GaInYLa in No. 99 / r2SCAN meta-GGA / bulk resistivity at room temperature 51.7 μΩ·cm
AuPt₅ in No. 123, under biaxial strain of -1.2% in the (001) plane / DFT (PBEsol) / softest optical mode frequency at q = 0 (negative if unstable) 43.56 1/cm